Simulation summary

Q: What does r2SCAN+rVV10 give for ZrTiTe$_4$ (zirconium titanium telluride) (P2/m, no. 10)?
A: The reflectivity at 450 nm is 35 %, the reflectivity at 550 nm is 30 %, the reflectivity at 633 nm is 39 % and the reflectivity at 650 nm is 41 %.

Task: estimate the r2SCAN meta-GGA result for Nb$_4$InB$_2$S (P$\bar{6}$m2, no. 187).
Answer: imaginary part of the interband dielectric function at 3 eV 18 and imaginary part of the interband dielectric function at 5 eV 12

Q: What does r2SCAN meta-GGA give for Pa$_2$N$_3$F (C2/m, no. 12)?
A: The energy separation ΔE to the next valence band is 0.21 eV.

Task: estimate the r2SCAN+rVV10 result for BiB$_4$O$_6$(OH)$_3$ (P$\bar{1}$, no. 2).
Answer: hole effective mass along a direction 15° from [1$\bar{1}$0] 1.7 mₑ, hole effective mass along a direction 23° from [110] 6.1 mₑ and hole effective mass m$_h$* at 5° from the (001) normal 39 mₑ